First-principles data

Formula & Space group & experiment & Method & Remark & E$_{form}$ [eV atom⁻¹] \\
\hline
WMo2S5Te & P3m1 & - & r2SCAN & doubtful: it includes the strain energy of another functional's geometry & -0.82 \\
tetragonal NaAgHgSiTe$_4$ & I$\bar{4}$, No. 82 & - & PET-OMat-S (machine-learned potential) & - & -0.28 \\
orthorhombic potassium metatitanate & Imm2, No. 44 & K2TiO3 (Cmcm): formation enthalpy = -1610 kJ/mol & PBEsol & - & -2.40 \\
ZnSiO3 & R3c & ZnSiO3 (phase not stated): formation enthalpy = -1260 kJ/mol (298 K) & WC & doubtful: it includes the strain energy of another functional's geometry & -2.11 \\
orthorhombic W$_2$IrNi & Pmm2, No. 25 & - & MACE-MPA-0 (machine-learned potential) & - & -0.11 \\
orthorhombic ZrMoGe$_4$ & Cmmm, No. 65 & - & SevenNet-0 (machine-learned potential) & - & -0.30 \\
HgAlSI & P3m1 & - & SevenNet-0 (machine-learned potential) & doubtful: it relaxed to a cell whose proportions differ from the given one's by over 8% & -0.67 \\
hexagonal La$_2$TeS & P6$_3$/mmc, No. 194 & - & HSE06 & - & -2.10 \\
rhombohedral Ti$_3$O & R$\bar{3}$c, No. 167 & - & PBEsol & - & -1.50 \\
monoclinic CdAlGeN$_3$ & P2$_1$, No. 4 & - & SevenNet-l3i5 (machine-learned potential) & - & -0.49 \\
rhombohedral BaMgBiBr & R$\bar{3}$m, No. 166 & - & r2SCAN & - & -1.46 \\
Tl3TaSe4 & I-43m & - & HSE06 & - & -0.68 \\
cubic MgScPtRh & F$\bar{4}$3m, No. 216 & - & r2SCAN & - & -1.02 \\
rhombohedral BeCd$_4$SSe$_4$ & R3m, No. 160 & - & HSE06 & - & -0.73 \\
ScTaN2O & Ima2 & - & PBEsol & - & -1.95 \\
orthorhombic Ba$_2$SrS$_3$ & Immm, No. 71 & - & r2SCAN & - & -2.43 \\
cubic MgCaScIn & F$\bar{4}$3m, No. 216 & - & PET-OMAD-S (machine-learned potential) & - & -0.28 \\
Mg2Zn3S5 & I-4m2 & - & r2SCAN & - & -1.25 \\
La2CuO2 & I4/mmm & - & mBEEF & - & -2.51 \\
tetragonal Ti$_2$VSi$_2$ & P4/mbm, No. 127 & - & r2SCAN & - & -0.75 \\
monoclinic Tl$_3$TeCl & C2/m, No. 12 & - & LDA & doubtful: it includes the strain energy of another functional's geometry & -0.45 \\
Mg2CdZnS4 & R3m & - & r2SCAN+SOC & doubtful: it includes the strain energy of another functional's geometry & -1.19 \\
rhombohedral Mg$_2$Hg$_2$STe$_3$ & R3m, No. 160 & - & PBEsol & - & -0.49 \\
NaAg3SnSe4 & P-43m & - & MS1 & - & -0.25 \\